Simulation summary

compound; case; method; remark; result
amorphous InGaZnO4 of low density (5.24 g/cm³); O atom (bonded to 1 In, 1 Ga and 1 Zn at 1.86 to 2.10 Å), defect-free, quenched sample 5; r2SCAN with semicore states; "such values missed their lab check; a learned potential made the glass"; ¹⁷O quadrupole coupling C_Q (eQV_zz/h) 5.75 MHz
Ga₂O₃ (amorphous); "Ga atom (bonded to 5 O; 3.75 Å from the defect) at interstitial H (charge +1; as a hydroxyl; nearest metals Ga at 2.4 Å, Ga at 2.5 Å, Ga at 2.7 Å, Ga at 3.1 Å and Ga at 3.3 Å)"; HSE06 on r2SCAN geometries; "such values missed their lab check; a learned potential made the glass; includes a lasting rearrangement of the glass; the sign means little, as η is near 1"; NQCC C_Q for Ga-71 -17.8 MHz
fcc iridium (111) junction containing 6.9 chlorine atoms per square nanometre at the interface; from bottom to top, no twist between close-packed directions, aligned leads; LAK + Landauer transport; "the same calculation in r2SCAN missed its lab check on sharp joins of pure metals; an idealized interface"; "RA product 1.06 fΩ m²; electron reflection coefficient R (mean) 66.3 %; Landauer conductance divided by cross-sectional area 0.6268 ×10¹⁵ S/m²"
amorphous Si3N4 with 4.3 NH2 and 4.3 NH per nm²; "bis(cyclopentadienyl)ruthenium adsorbed on a full inhibitor layer of acetic acid (bound by AcOH + NH2* → C2H3O2* + NH3; 4.3 per nm²), less one molecule per cell,, 1.16 nm² cell"; ωB97M-V//r2SCAN+rVV10; "not checked against measurements; one patch of a glass that a learned potential made; the slab has a lower form"; adsorption energy for molecular (undissociated) adsorption, negative if favorable -0.98 eV
gas-phase ligand-exchange reaction ScCl₃ + Al(C₂H₅)₃ → Sc(C₂H₅)Cl₂ + Al(C₂H₅)₂Cl; -; CCSD(T)//ωB97X-D3(BJ); not checked against measurements; molar reaction enthalpy Δ_rH at T = 298 K 21.5 kJ/mol
aqueous conversion of [NbOCl2(OH)(H2O)2] (distorted octahedral, singlet) to [NbOCl2(OH)(H2O)] (square pyramidal, singlet); balanced with H2O(l); ωB97M-V/SMD//B3LYP-D4 with no outer waters; not checked against measurements; standard Gibbs energy difference (products − reactants) at 25 °C 19.9 kJ/mol
gaseous methylamine (MeNH2); N atom (bonded to 2 H and C), isolated molecule; RPBE ΔSCF on r2SCAN+rVV10 geometries; -; "N 1s CEBE (vs. vacuum, calibrated to one measured line) 405.08 eV; nitrogen 1s core-electron binding energy shift (ΔCEBE) from N bonded to 3 H in gaseous NH₃ -0.44 eV"
amorphous indium-gallium oxide (1:1 In:Ga); "Ga atom (bonded to 4 O; 2.31 Å from the defect) at interstitial H (charge -1; as a hydroxyl; nearest metals Ga at 2.3 Å, In at 2.5 Å, In at 2.8 Å, In at 3.1 Å and In at 3.4 Å)"; HSE06 on r2SCAN geometries; "such values missed their lab check; a learned potential made the glass; metals trap two of the electrons, and in HSE06 such forms are almost never as stable as charge +1; includes a lasting rearrangement of the glass"; NQCC C_Q for Ga-71 14.0 MHz
a 4-layer stack of WS2 in AbA BcB CaC AbA stacking; sites lettered from the bottom, anions in capitals; r2SCAN+rVV10; -; "in-plane lattice parameter a constrained to the monolayer value 3.173 angstrom; Δφ (electrostatic potential in vacuum, above minus below) -162.1 mV; out-of-plane 2D polarisation (positive upwards) -1.435 pC/m"
gas-phase reaction NbF5 + H2 → NbHF4 + HF; -; transition-state theory on CCSD(T)//PBE0-D3(BJ); not checked against measurements; "log10 of the pseudo-first-order rate coefficient (s⁻¹) at 200 °C under 100 Pa of the co-reactant -12.6; log10 of the pseudo-first-order rate coefficient (s⁻¹) at 300 °C under 100 Pa of the co-reactant -9.7; log10 of the pseudo-first-order rate coefficient (s⁻¹) at 400 °C under 100 Pa of the co-reactant -7.6"
rutile TiO₂ with 4 Al_Ti and 2 V_O per 12-f.u. cell; quasi-random site occupation (one cell), zero-stress geometry; r2SCAN+rVV10; not checked against measurements; energy relative to 0.667 rutile TiO2 + 0.167 corundum Al2O3 311.0 meV per formula unit
cyclo-C(CHCH₂)CHCHCHCH_ads at the Al/Co-terminated CoAl(110) surface; -; optB88-vdW//rev-vdW-DF2; the same calculation in rev-vdW-DF2 missed its lab check; reaction energy of formation from gaseous CH₄ and gaseous H₂ 6.20 eV
adsorbed SiClI₃ on the Si-terminated (011) facet of IrSi (axes chosen so that b < a < c); -; optB88-vdW//rev-vdW-DF2; "the same calculation in rev-vdW-DF2 missed its lab check; some starts fell apart, so it may be short-lived"; "adsorption energy, with more negative values meaning stronger binding -0.97 eV; formation energy ΔE_f with respect to gaseous HCl, SiH₄, HI and H₂ -3.80 eV"
Ga–P bond cleavage in GaCl₂(H₂O)-PH₂ (a cluster model of GaP) by HF in aqueous solution; 3 added explicit waters, c(etchant) = 1 mol/L, via initial addition of the new group to the metal; r2SCAN-D4/SMD//B3LYP-D4; "this method missed its lab check; the metal has fewer neighbors than in many solids, so may react far more easily than its film; the metal may hold too few waters; ωB97M-V's barriers on metals are below measured ones"; "ΔG‡(25 °C, largest rise from reactants or any earlier minimum) 30.0 kJ/mol; log10 of the per-bond transition state theory rate in s⁻¹ at 25 °C in 1 M etchant 7.5"
interstitial H in amorphous In-Ga-Zn oxide (In:Ga:Zn = 2:1:2); 161-atom sample no. 4; HISS; "a learned potential made the glass; not checked against measurements; corrected for the glass's own relaxation"; "charge transition level ε(+1/-1) below the CBM using the lowest-energy site of each charge state (-1 state restricted to the hydride) -0.88 eV; (+1/-1) charge transition level below the conduction band minimum, between the most stable site of each charge state -0.46 eV"
free-standing (111) slab of polar orthorhombic (Pca21) Hf₀.₅Zr₀.₅O₂ with 5 cation layers; polarization along c, alternating Hf and Zr planes, 1 O per 45 Å² cell on each surface replaced by 2 Cl each; one-shot HSE06 on r2SCAN+rVV10 orbitals and geometries; not checked against measurements; E_rel of the parent crystal (reference: bulk monoclinic P21/c) 66.1 meV per cation
amorphous InGaZnO_x (In/Ga/Zn molar ratio 2/1/1); "O atom (bonded to 2 In and 1 Zn; 2.95 Å from the defect) at an O vacancy holding one H (charge +1; as H on metal; the missing O was bonded to 3 In and 1 Zn; nearest metals In at 1.9 Å, In at 2.2 Å, In at 2.3 Å, Ga at 3.5 Å and Zn at 3.5 Å)"; r²SCAN; "such values missed their lab check; a learned potential made the glass; includes a lasting rearrangement of the glass"; "¹⁷O quadrupole coupling C_Q (eQV_zz/h) 2.92 MHz; electric field gradient asymmetry parameter 0.64"
amorphous InGaZnO_x (In/Ga/Zn molar ratio 1/3/2); "Zn atom (neighbours O at 1.95, 1.95, 2.17, 2.17 and 2.21 Å; nearest metal Ga at 2.94 Å), quenched sample no. 2, free of defects"; LAK ΔSCF on r2SCAN geometries; "not checked against measurements; a learned potential made the glass"; Zn 2p BE shift vs. mean Zn BE of the defect-free film 0.11 eV
gas-phase ion-pair formation e⁻ + SnMe3F → SnMe2F⁺ + CH3⁻ + e⁻; -; B2GP-PLYP-D3(BJ)//ωB97X-D3(BJ); not checked against measurements; reaction threshold energy from thermochemistry at 0 K 10.00 eV
amorphous SiO₂ surface with an OH density of 4.1 nm⁻²; "reaction O-H* + MoCl5 → O-MoCl4* + HCl at a full inhibitor layer of 1,3-dimethylimidazol-2-ylidene (bound by IMe + H* → C5H9N2*; 0.7 per nm²), A = 1.45 nm², P = 10 Pa"; transition-state theory on optB88-vdW//r2SCAN+rVV10; "not checked against measurements; one patch of a glass that a learned potential made; the slab has a lower form; with estimated vibrations"; "Arrhenius E_a of the reaction from the adsorbed state at 400 °C 1.81 eV; log10 of the rate constant from the adsorbed state in s⁻¹ at 400 °C -0.3; log10 of the reverse rate constant in s⁻¹ at 400 °C 9.9; log10 of the reactive sticking probability at 400 °C -2.0"
rs-GaN with 25 cation% Ca and 12.5 cation% Ta; fully relaxed, single Ga₃₀Ca₁₂Ta₆N₄₈ SQS; r2SCAN+rVV10; this method missed its lab check; energy relative to the wurtzite phase 261.8 meV per formula unit
[TaO(C₄H₅O₄)(OH)₂(H₂O)₂] in water; "distorted octahedral, singlet, ligand bound by 1 carboxyl O, protonated at carboxyl O; ligand, in any protonation state: succinate"; B3LYP-D4/C-PCM with no outer waters; -; "O-H bond distance (most positive H) 0.971 angstrom; zero-point energy correction 456.0 kJ/mol; CN_Ta 6"
second intermediate in the aqueous cleavage of the Si-Si bond of SiH3-SiH3 (a cluster model of silicon) by water (helped by NH3); "3 further explicit waters, etchant at 1 mol/L, associative path; at this point: with the bond broken and a new group on the center"; ωB97M-V/SMD//B3LYP-D4; -; "charge of the central Si in Knizia's intrinsic atomic orbital scheme 1.01 e; IAO charge on the leaving Si -0.23 e; Wiberg bond index of the newly formed Si–O bond 0.74"
gaseous CrI3; name: chromium triiodide; B2GP-PLYP-D3(BJ)//ωB97X-D3(BJ); "not checked against measurements; probably a little low, as the bonds to iodine come out too short"; vertical detachment energy (VDE) of the anion 4.03 eV